Calculated properties

According to Eliashberg theory (on r²SCAN's linear response, with PBEsol's spin-orbit correction), Ge2Te3 (R-3m) (spin-orbit: if heavy) has a ξ_clean (r²SCAN, incl. spin-orbit coupling correction, if any) of 62 nm, a spread of the SC gap Δ(k) over the FS (r2SCAN, incl. any SOC correction) of 18 % and an electron–phonon coupling constant times mean square phonon energy (r2SCAN, including any spin–orbit correction) of 94 meV². At the r2SCAN level, Sn3ZrO8 (P2) shows a cell volume per atom of 12.0 A^3/atom.